First-principles data

Ta₂CuPdAl₂ [#12]
functional: DFT-r2SCAN
length of lattice vector a: 8.599 Å
unit cell dimension b: 5.108 Å
length of lattice vector c: 4.987 Å
D_calc: 10.88 g/cm^3
average nearest-neighbor distance: 2.631 Å
angle between the a and c axes of the conventional cell: 125.2 °

Mg₂Cd₄Se₅Te [#156]
functional: DFT-r2SCAN
length of lattice vector a: 4.352 Å
length of lattice vector c: 21.27 Å
D_calc: 4.859 g/cm^3
average nearest-neighbor distance: 2.644 Å

ordered HgSn₀.₅Ge₀.₅P₂ [#82]
functional: DFT (LDA)
formation energy: 0.00 eV atom⁻¹

Ti₂Co₃NiAl₆ [#107], at 3 GPa
functional: OFR2
atomic volume: 12.6 Å³ per atom

Ta2CrIr [P4/mmm], -3.6% biaxial strain in the (001) plane
functional: BLYP
lowest Γ-point phonon frequency excluding acoustic modes (imaginary reported as negative): 93.12 cm⁻¹

Mg₂ScSn [#123], at 4 GPa
functional: BEEF-vdW
lowest Γ-point phonon frequency excluding acoustic modes (imaginary reported as negative): 152.4 cm⁻¹

Mg₃MnSe₂Te₂ [#160]
functional: DFT-PBEsol
remark: not the ground state
bulk modulus K: 43 GPa

ordered Hf₀.₅Ti₀.₅MoN₂ [#10]
functional: rMS-RPBEl
calculated energy gap: 0.00 eV